With PBE, we obtain for GaIn2ScO6 (No. 187) (external pressure of 4 GPa) a change in volume of -2.375 %.
With PBE+D3(BJ), we obtain for AlAuI4 (No. 166) (external pressure of 1 GPa) a change in volume of -3.458 %.
With PBEsol, we obtain for FeCo2 (P-6m2) (at 8 GPa) (remark: doubtful: the cells may be in different spin or electronic states, so their differences needn't come from the stated change) a change in volume of -5.347 %.
Calculations on TiBi2HgO6 (No. 99) (external pressure of 4 GPa) with PBE+D3(BJ) yield a change in volume of -5.075 %.
With PBE+D3(BJ), we obtain for WSTe (P-6m2) (at 3 GPa) a change in volume of -4.603 %.
With PBE, we obtain for CdBeSi2P4 (No. 82) (external pressure of 16 GPa) a change in volume of -13.30 %.
Calculations on MgSnPbBr6 (P312) (at 8 GPa) with PBEsol yield a change in volume of -15.59 %.
With r2SCAN, we obtain for ordered Ge0.5Si0.5O2 (No. 187) (external pressure of 2 GPa) a change in volume of -1.377 %.
With rev-vdW-DF2, we obtain for Si7C4Ge3 (R3m) (at 1.5 GPa) a change in volume of -1.556 %.
With PBEsol, we obtain for Zr4CAs4 (No. 139) (external pressure of 3 GPa) a change in volume of -3.361 %.
Calculations on VTaO5 (No. 107) (external pressure of 16 GPa) with PBEsol yield a change in volume of -10.58 %.
Calculations on Cr5TaN6 (No. 187) (external pressure of 3 GPa) with PBE yield a change in volume of -0.875 %.
With r²SCAN+D3(BJ), we obtain for B6N5P (No. 187) (external pressure of 4 GPa) a change in volume of -8.268 %.
Calculations on C14 Fe2Hf (No. 194) (external pressure of 15 GPa) with PBE yield a change in volume of -7.699 %.
With PBEsol, we obtain for ZrAl2SrO6 (No. 155) (external pressure of 16 GPa) a change in volume of -7.023 %.
With r2SCAN, we obtain for Sr2TiRuO6 (P4/mmm) (at 1.5 GPa) a change in volume of -0.765 %.